The recoil ejection of GeH from the surface of Ge(100)-(2×1) with H-saturated dimers (1 H on each dimer Ge) (entire GeH fragment knocked perpendicularly away from the surface, initially held by 3 Ge–Ge bonds with its Ge atom 1.45 Å lower than the highest atom, lateral cell area 1.28 nm², 0 K) was studied in r2SCAN molecular dynamics (remark: not checked against measurements), where its estimated outward kinetic energy of the ejected GeH after a recoil of 8.04 eV equals 0.63 eV and its estimated outward kinetic energy of the ejected GeH after a recoil of 8.482 eV equals 1.21 eV.